Simulation summary

GGA-PBEsol run on Fe migration along the Σ9 (221)[1-10] symmetrical tilt grain boundary in fcc Cu (remark: the same calculation in r2SCAN missed its lab check) finished: segregation energy relative to the most stable site in bulk Cu (negative = favourable) = -0.04 eV